We ran optB88-vdW//rev-vdW-DF2 on Rh(CH$_2$CHCH)* → Rh* + CH$_2$CHCH* on the Al/Rh-terminated (110) surface of RhAl (remark: this method puts whole depositions too far uphill) and found that its reaction energy (each species adsorbed separately) is 0.64 eV.

When rhombohedral Zr$_2$Be$_{17}$ in R$\bar{3}$m (r2SCAN-optimized geometry) is calculated with DFT-PBEsol, the product ρλ of resistivity and mean free path (constant mean free path, along a) is 18.7 ×10⁻¹⁶ Ω m², the product ρλ of resistivity and mean free path (constant mean free path, along c) is 17.5 ×10⁻¹⁶ Ω m² and the product ρλ of resistivity and mean free path (constant mean free path, from the conductivity's mean over directions) is 18.3 ×10⁻¹⁶ Ω m².

We ran harmonic transition-state theory on rev-vdW-DF2 on the reaction SiClOH* → SiOH* + Cl* on Si-terminated Mo5Si3(110) (remark: this method missed its lab check on barriers) and found that its log10 of the forward rate constant in s⁻¹ (200 °C) is 4.7, its log10 of the forward rate constant in s⁻¹ (300 °C) is 6.1, its log10 of the forward rate constant in s⁻¹ (400 °C) is 7.1 and its log10 of the backward rate constant in s⁻¹ (300 °C, per site at unit coverages) is 3.6.

When Ta substituting for Sn (Ta$_\text{Sn}$) in rutile SnO$_2$ in P4$_2$/mnm is calculated with hybrid DFT (HSE06) (remark: a further charge may be stable; this method missed its lab check), the highest stable charge is 1 e and the lowest stable charge is 0.00 e.